the step BH3* + F* → BH2* + HF* on Mo(110) with a preadsorbed F coverage of 7.1 nm⁻² (supercell area of 1.12 nm²) was studied in optB88-vdW//rev-vdW-DF2 (remark: the same calculation in rev-vdW-DF2 missed its lab check on clean surfaces' barriers; the layer rearranges into a higher form than its reference, and a lower one may exist), where its activation barrier from the separately adsorbed reactants equals 1.53 eV and its energy of the transition state less that on the clean surface, both relative to the gas equals 0.68 eV.